DFT results

Al₃Pt₃ZrHf₂ (space group Amm2) by PBEsol+SOC (remark: doubtful: the cell and its end members may not have kept one structure) → energy of mixing from HfPtAl and ZrPtAl in the P-62m structure -0.694 meV/atom
Al₃Pt₃Zr₂Hf (space group Amm2) by r2SCAN meta-GGA (remark: doubtful: the cell and its end members may not have kept one structure) → energy of mixing from HfPtAl and ZrPtAl in the P-62m structure -2.386 meV/atom